1T-VS2 (P-3m1), +1.2% uniaxial strain along [11-20]; r2SCAN+D3(BJ); magnetic moment per atom: 0.33 Bohr magnetons per atom
TiMn2Ga (Fm-3m); WC (remark: doubtful); magnetic moment per atom: 0.76 Bohr magnetons per atom
PtNi2Pb (I-4m2), at the lattice parameters of PtNi2Ga; r2SCAN+rVV10; magnetic moment per atom: 0.00 Bohr magnetons per atom
Cu3Au-type MnPt3; LDA; magnetic moment per atom: 1.02 Bohr magnetons per atom [experimental value: saturation moment per atom = 1.03 μB (Cu3Au type, 77 K)]
CdNiSnSe4 (I-4); PBEsol+SOC (remark: not the ground state); magnetic moment per atom: 0.28 Bohr magnetons per atom
AcCuTeO6 (P312), shear strain of +2.4% between the [11-20] and [0001] directions; r²SCAN; magnetic moment per atom: 0.22 Bohr magnetons per atom
CaReF6 (R-3), +1% equibiaxial strain in (11-20); HSEsol; magnetic moment per atom: 0.38 Bohr magnetons per atom
MoTeS4 (P2/m), +3% biaxial strain in the (100) plane, other dimensions held; PBEsol+SOC; magnetic moment per atom: 0.32 Bohr magnetons per atom